Simulation summary

Rh(CH₂CHCH₂)₂* + O* -> Rh(CH₂CHCH₂)(CH₂CHCH)* + OH* on Rh (100) was studied in harmonic transition-state theory on r²SCAN+rVV10//rev-vdW-DF2 (remark: the same calculation in rev-vdW-DF2 missed its lab check on barriers), where its log10 of the forward rate constant in s⁻¹ at 200 °C, per site at unit coverages equals 2.3, its log10 of the forward rate constant in s⁻¹ at 300 °C, per site at unit coverages equals 4.1, its log10 of the forward rate constant in s⁻¹ at 400 °C, per site at unit coverages equals 5.4 and its log10(k_rev/s⁻¹) at 300 °C, per site at unit coverages equals 2.6.
Within ωB97X-D3(BJ), gaseous WO2(CH3CH2O)Cl is found to have an electric dipole moment of 4.38 D.
Within r²SCAN, an O atom (bonded to 2 Ga and 1 Zn; 2.66 Å from the defect) at an O vacancy holding one H (charge +1; as H on metal; the missing O was bonded to 3 Ga; nearest metals Ga at 1.9 Å, Ga at 2.0 Å, Ga at 2.3 Å, Ga at 3.4 Å and Ga at 3.4 Å) in a-GaZnO (Ga:Zn = 5:1) (remark: not checked against measurements; a learned potential made the glass; without the cell's charged background, about 0.2 eV higher per unit of positive charge; with the core hole its sign may differ) is found to have an initial-state oxygen 1s core-electron binding energy minus its mean value in the film without defects of 0.13 eV and an initial-state O 1s core-level shift (CLS) from the same atom's binding energy in the pristine structure of -0.04 eV.
Within LC-ωPBE-D3(BJ)/SMD//B3LYP-D4, the aqueous cleavage of the Si-N bond of Si(CH2SiH3)(OH)2-NHSiH3 (a cluster model of SiCN) by water (helped by NH3) (3 further explicit waters, etchant at 1 mol/L, associative path) (remark: this method missed its lab check; the change with temperature is unreliable; ωB97M-V's Si-N barriers are far below those from measured etch rates) is found to have a base-10 logarithm of the per-bond Eyring rate in s⁻¹ at 80 °C and an etchant concentration of 1 mol L⁻¹ of 0.4.
Al replacing Si paired with O on the N site in sinoite (disilicon dinitride oxide) (charge -1, spin 1/2, about C1 symmetry, nucleus: N with 3 Si at 1.73 to 1.74 Å, 2.73 Å from the atom with the most spin) was studied in r²SCAN on HSE06 geometries (remark: this charge is never the stable one; in a test radical the isotropic part was over 25% off the all-electron value), where its ¹⁴N isotropic hyperfine coupling constant equals 9.14 MHz and its axial part b of the ¹⁴N hyperfine interaction (A∥ = a_iso + 2b) equals 2.34 MHz.
Within r²SCAN on HSE06 geometries, W replacing Hf paired with interstitial H in HZO [Pc, No. 7] (polar orthorhombic phase, Hf and Zr in alternate (001) planes, charge -2, spin 1/2, about C1 symmetry, nucleus: O with 2 Zr at 2.11 to 2.26 Å, 1 Hf at 2.27 Å and 1 W at 2.29 Å, 2.29 Å from the atom with the most spin) (remark: in a test radical the isotropic part was over 25% off the all-electron value) is found to have a ¹⁷O Fermi contact term of -10.6 MHz and a ¹⁷O anisotropic HFCC A_aniso (A∥ = A_iso + 2A_aniso) of -2.67 MHz.
Ni replacing Al in aluminum nitride (charge -2, spin 1/2, about Cs symmetry, nucleus: Al with 4 N at 1.88 to 1.89 Å, 5.06 Å from the atom with the most spin) was studied in PBEsol on HSE06 geometries (remark: the isotropic part lacks core polarization), where its isotropic component of the aluminum-27 hyperfine interaction equals 5.11 MHz and its ²⁷Al dipolar hyperfine coupling b (A_∥ = a_iso + 2b) equals 0.52 MHz.
Within r²SCAN+rVV10//rev-vdW-DF2, the reaction Al(N(CH3)2)Cl2* → AlCl2* + N(CH3)2* on Al-terminated NiAl(100) (remark: this method puts whole depositions too far uphill) is found to have a reaction energy with each species adsorbed separately of 0.35 eV.
Be replacing Ge in Ge₄SeS₃ [P1̄, No. 2] (an ordered alloy, on the 2i site with 3 S neighbours at a mean 2.44 Å, with the pure elements as reservoirs) was studied in r²SCAN+rVV10 with HSE06 band edges (remark: a lower state may be missing; not checked against measurements), where its formation energy with the Fermi level at midgap equals -0.93 eV and its defect charge state q (E_F at midgap) equals 0.00 e.
Ni replacing Ga in alpha-gallium oxide [R3̄c, No. 167] (charge -1, 2 unpaired electrons, no free-carrier scattering, 1e20 defects/cm³, averaged over directions) was studied in r²SCAN + T-matrix and Boltzmann transport (remark: this method missed its lab check on dopants that give free carriers; leaves out scattering by the defect's spin or reorientation), where its lattice thermal conductivity at room temperature with defect scattering from the mass difference only equals 16.3 W m-1 K-1.
Within rev-vdW-DF2//r²SCAN+rVV10, the reaction O-Si(SiCl3)Cl2* + H2O → O-SiCl2(OH)* + SiHCl3 (co-reactant's ligand exchange; following O-H* + Si2Cl6 → O-Si(SiCl3)Cl2* + HCl; the grafted Si is bonded to one O of the surface; SiCl3 = trichlorosilyl) on α-cristobalite SiO₂(101) surface with 4.9 single silanol groups/nm² (1.63 nm² cell) (remark: not checked against measurements) is found to have an E_ads before reaction (negative = bound) of -0.64 eV and an energy of the separated products relative to the separated reactants for the best site identified of -1.10 eV.
Within r²SCAN+rVV10 on r²SCAN geometries, an extra La atom in densified amorphous SiO2 (charge +2, Fermi level at mid-gap, mean over cells' lowest sites) (remark: not checked against measurements; the glass is a bond-switching model) is found to have an E_sol vs. bulk La of -1.19 eV and an E_sol vs. isolated La atom of -5.41 eV.
A surface Ta atom (bonded to 3 N, and to Cl of the adsorbate; level with the adsorbate-free surface's top heavy atom; one of 5 alike) beside reacted HfCl4 (split into Cl2Hf (on Ta) and 2 × Cl (on Ta)) on bare θ-TaN(0001), ending in Ta (coverage 1.12 per nm²) was studied in r²SCAN on r²SCAN+rVV10 geometries (remark: the surface is metastable, as it has a lower form; other products may be lower), where its ground-state Bader charge of Ta equals 0.94 e, its Bader charge of Ta with the core hole (hole charge included) equals 0.30 e and its spread of the Ta 4f7/2 initial-state shifts across like atoms (highest minus lowest) equals 0.20 eV.
Within HSE06 on r²SCAN geometries, a Ga atom (bonded to 4 O at 1.85 to 1.88 Å) in amorphous mixed oxide of indium, gallium and zinc in the atomic proportions 1:4:1 (defect-free, quenched sample 3) (remark: such values missed their lab check; a learned potential made the glass) is found to have a ⁷¹Ga quadrupole coupling C_Q (eQV_zz/h) of 14.3 MHz.
AlSb (F-43m) with Ge replacing 3.12% of the Sb atoms (5.4×10²⁰ cm⁻³) (periodic array of neutral dopants, at the undoped r2SCAN+rVV10 lattice, no spin-orbit coupling) was studied in TASK on r²SCAN geometries (remark: the same calculation in HSE06 missed its lab check), where its optical effective mass m*_opt (undoped host, rigid bands, same hole concentration) equals 0.409 mₑ and its unscreened intraband plasma energy ħω_p of the dopant-free host with the Fermi level rigidly shifted to the same hole density equals 1.34 eV.
Interstitial Cl in rutile TiO2 [P42/mnm] was studied in r²SCAN with HSE06 band edges (remark: a lower state may be missing; a further charge may be stable; the guest may have taken a host atom's site), where its max. stable charge state q equals 5 e.